PBEsol ΔSCF on r²SCAN+rVV10 geometries gives a surface Ir atom (bonded to 9 Ir, and to N of the adsorbate; 1.1 Å below the adsorbate-free surface's top heavy atom) beside reacted Co(CO)3(NO) (split into C2CoNO3 (on Ir) and CO (on Ir and O)) on Ir(111), with a quarter layer of O in fcc hollows (2×2) (coverage 0.98 per nm²) (remark: its lab check passed, but had no case like this; other products may be lower) a binding energy of the Ir 4f7/2 photoemission line (zero at the Fermi level, calibrated using one measured line) of 60.70 eV and an Ir 4f7/2 CLS relative to the substrate component of -0.11 eV.